non-crystalline InGaZnO4 carrying 6.9 OH per nm² of surface, Ta atom (bonded to 5 Cl, and to O of the surface) of intact adsorbed TaCl5, θ = 0.86 nm⁻² / r²SCAN ΔSCF on r²SCAN+rVV10 geometries (remark: not checked against measurements; one small patch, and a learned potential made the glass; the surface is metastable, as it has a lower form; at best metastable, as a reacted form is lower; a bond of the surface opens; less sure for a transition metal in a compound) / initial-state part of the Ta 4f7/2 shift (relative to Ta bonded to 5 Cl in gaseous TaCl5): -1.43 eV